crystal; space group; system; experimental value; functional; theoretical electronic band gap [eV]
ordered NaInSe0.5Te1.5; C2, monoclinic; -; -; GGA-PBEsol; 1.3
Ba2SrIn2As4; C2/m, monoclinic; -; -; PBEsol+D3; 0.2
AlP; P42/mnm, tetragonal; +3% [001] uniaxial strain, lateral dimensions fixed; unstrained AlP (F-43m): band gap = 2.42 eV (298 K); DFT-LDA; 1.4
Y3InAg2; P-3m1; -; -; GGA-PBEsol; 0.0
MgPdCuGa; F-43m, cubic; -; -; HSEsol; 0.0
NaAcTe2; P63/mmc; -; -; DD-PBE0; 2.4
Sc2HfN; Immm; -1.2% biaxial strain in the (001) plane; -; HSE; 0.0
CsSn4Bi3; P4/mmm, tetragonal; -; -; HSE03; 0.0
SrCaCdAsSb; Cmc21; -; -; DD-r²SCANH; 1.4
CaGa2Si2; P-3m1, trigonal; -; -; HSEsol+SOC; 0.0
zircon LuVO4; -; 6 GPa; LuVO4 (I41/amd) at ambient pressure: band gap = 3.8 eV (single crystal); HSEsol; 4.5
hexagonal La2O3; P-3m1, trigonal; -; band gap = 6.0 eV (indirect, approximate); HSE; 5.2
beta-BeO; -; -2% (110) biaxial strain; unstrained BeO (wurtzite, P63mc): band gap = 10.59 eV; r²SCAN+rVV10; 8.3
Cu2ZnCl4; P-42m, tetragonal; -; -; GGA-PBEsol; 1.3
RbHPo; Amm2; -; -; HISS; 0.0
ordered In0.25Ga0.25Al0.5Sb; I-4, tetragonal; -; -; DFT-LDA; 0.5
ordered BeHg2Te0.5Se2.5; Cm, monoclinic; -3% (001) biaxial strain; -; HSE; 1.0
CuBC4N4; P-43m, cubic; -2.4% (111) biaxial strain; -; GGA-PBEsol; 3.3
Y3PSe2; C2/m, monoclinic; -; -; HSE12s; 0.0
Ga4Al3PAs6; R3m, rhombohedral; -1.5% [0001] uniaxial strain; -; HSE; 1.8
Li2TlI3; P-4m2; -; -; vdW-DF3-opt1; 2.7
Cd3SnTe4; R-3m, rhombohedral; -; -; HSEsol; 0.0
Mg2Zn3CdO6; P1, triclinic; -; -; DD-r²SCANH; 3.9
W3Zn2CdIn6; Fmmm, orthorhombic; keeping the W3Zn2CdAl6 lattice; -; GGA-PBEsol; 0.0